Q: What does r²SCAN with spin–orbit coupling give for BiK2IO6 (space group Fm-3m, #225)?
A: The energy separation of the spin-split valence bands is 0.00 meV, the VB spin-splitting coefficient α is 0.00 eV Å, the spin-splitting energy ΔE (CB) is 0.00 meV and the spin-splitting strength α in the conduction band is 0.00 eV Å.

Q: What does r²SCAN with spin–orbit coupling give for Na2Si2O5 (space group P21/c, #14)?
A: The energy separation of the spin-split valence bands is 0.00 meV, the VB spin-splitting coefficient α is 0.00 eV Å, the spin-splitting energy ΔE (CB) is 0.00 meV and the spin-splitting strength α in the conduction band is 0.00 eV Å.

Task: estimate the r²SCAN with spin–orbit coupling result for Cs2CO3 (space group P63/mmc).
Answer: energy separation of the spin-split valence bands 0.00 meV, VB spin-splitting coefficient α 0.00 eV Å, spin-splitting energy ΔE (CB) 0.00 meV and spin-splitting strength α in the conduction band 0.00 eV Å

Task: estimate the r²SCAN with spin–orbit coupling result for Zn2VO5H (space group Pnma, #62).
Answer: energy separation of the spin-split valence bands 0.00 meV, VB spin-splitting coefficient α 0.00 eV Å, spin-splitting energy ΔE (CB) 0.00 meV and spin-splitting strength α in the conduction band 0.00 eV Å

Task: estimate the r²SCAN with spin–orbit coupling result for Li2CsBS3 (space group Pnma, #62).
Answer: energy separation of the spin-split valence bands 0.00 meV, VB spin-splitting coefficient α 0.00 eV Å, spin-splitting energy ΔE (CB) 0.00 meV and spin-splitting strength α in the conduction band 0.00 eV Å

Task: estimate the r²SCAN with spin–orbit coupling result for Y2MoO12Se3 (space group P-1, #2).
Answer: energy separation of the spin-split valence bands 0.00 meV, VB spin-splitting coefficient α 0.00 eV Å, spin-splitting energy ΔE (CB) 0.00 meV and spin-splitting strength α in the conduction band 0.00 eV Å

Task: estimate the r²SCAN with spin–orbit coupling result for TiK2Br4Cl2 (space group C2/m, #12).
Answer: energy separation of the spin-split valence bands 0.00 meV, VB spin-splitting coefficient α 0.00 eV Å, spin-splitting energy ΔE (CB) 0.00 meV and spin-splitting strength α in the conduction band 0.00 eV Å

Q: What does r²SCAN with spin–orbit coupling give for TlCl (space group Cmcm)?
A: The energy separation of the spin-split valence bands is 0.00 meV, the VB spin-splitting coefficient α is 0.00 eV Å, the spin-splitting energy ΔE (CB) is 0.00 meV and the spin-splitting strength α in the conduction band is 0.00 eV Å.

Task: estimate the r²SCAN with spin–orbit coupling result for AlPoBr (space group P21/c, #14).
Answer: energy separation of the spin-split valence bands 0.00 meV, VB spin-splitting coefficient α 0.00 eV Å, spin-splitting energy ΔE (CB) 0.00 meV and spin-splitting strength α in the conduction band 0.00 eV Å

Q: What does r²SCAN with spin–orbit coupling give for AgRbS3 (space group C2/c, #15)?
A: The energy separation of the spin-split valence bands is 0.00 meV, the VB spin-splitting coefficient α is 0.00 eV Å, the spin-splitting energy ΔE (CB) is 0.00 meV and the spin-splitting strength α in the conduction band is 0.00 eV Å.

Task: estimate the r²SCAN with spin–orbit coupling result for CsNaTc2O8 (space group R-3m).
Answer: energy separation of the spin-split valence bands 0.00 meV, VB spin-splitting coefficient α 0.00 eV Å, spin-splitting energy ΔE (CB) 0.00 meV and spin-splitting strength α in the conduction band 0.00 eV Å

Task: estimate the r²SCAN with spin–orbit coupling result for RbNCl (space group P21/c).
Answer: energy separation of the spin-split valence bands 0.00 meV, VB spin-splitting coefficient α 0.00 eV Å, spin-splitting energy ΔE (CB) 0.00 meV and spin-splitting strength α in the conduction band 0.00 eV Å

Q: What does r²SCAN with spin–orbit coupling give for BaAlH5 (space group Pna21)?
A: The energy separation of the spin-split valence bands is 0.00 meV and the spin-splitting energy ΔE (CB) is 3 meV.

Q: What does r²SCAN with spin–orbit coupling give for Pb(SCN)Cl (space group Pnma)?
A: The energy separation of the spin-split valence bands is 0.00 meV, the VB spin-splitting coefficient α is 0.00 eV Å, the spin-splitting energy ΔE (CB) is 0.00 meV and the spin-splitting strength α in the conduction band is 0.00 eV Å.

Task: estimate the r²SCAN with spin–orbit coupling result for C6H4F2O (space group P212121, #19).
Answer: energy separation of the spin-split valence bands 0.00 meV and spin-splitting energy ΔE (CB) 0.00 meV

Task: estimate the r²SCAN with spin–orbit coupling result for Ag2NaKSe2 (space group P-3m1, #164).
Answer: energy separation of the spin-split valence bands 0.00 meV, VB spin-splitting coefficient α 0.00 eV Å, spin-splitting energy ΔE (CB) 0.00 meV and spin-splitting strength α in the conduction band 0.00 eV Å